Within HSE06//r2SCAN+rVV10, a rearranged form of fluorinated α-Al2O3(1-102), with terminal F and bridging F, after adsorbing 4.9 HF per nm² (1.22 nm² cell) (remark: a rebuilt layer, which a real surface needn't reach) is found to have a shift of the vacuum level from the unmodified surface (against the potential deep in the slab) of 0.14 eV.
rearranged fluorinated monoclinic ZrO2(-111) with surface F, after 2-for-1 replacement of oxygen by fluorine (3.0 O replaced per nm²) (1.33 nm² cell) was studied in rev-vdW-DF2//r2SCAN+rVV10 (remark: a rebuilt layer, which a real surface needn't reach), where its shift of the vacuum level from the unmodified surface (against the potential deep in the slab) equals -0.15 eV.
Within rev-vdW-DF2//r2SCAN+rVV10, α-quartz SiO2(10-10) with 7.6 vicinal silanols per nm², after adsorbing 3.1 HF per nm² (1.31 nm² cell) is found to have a shift of the vacuum level from the unmodified surface (against the potential deep in the slab) of -0.33 eV.
initially clean, unterminated 4H-SiC(11-20) after adsorbing 14.9 nm⁻² of O (1.07 nm² cell) was studied in r2SCAN+rVV10 (remark: a lower structure may exist; a rebuilt layer, which a real surface needn't reach; this method missed its lab check on level shifts), where its shift of the vacuum level from the unmodified surface (against the potential deep in the slab) equals 0.82 eV.
Within r2SCAN+rVV10, 2.4 O per nm² adsorbed on fully H-capped Ge(111) (one H on every topmost Ge) (1.25 nm² cell) (remark: this method missed its lab check on level shifts) is found to have a shift of the vacuum level from the unmodified surface (against the potential deep in the slab) of 0.20 eV.
Within HSE06//r2SCAN+rVV10, a rearranged, otherwise clean β-Si3N4(0001) slab with HF adsorbed at an areal density of 1.3 nm⁻² (1.50 nm² cell) is found to have a shift of the vacuum level from the unmodified surface (against the potential deep in the slab) of -0.38 eV.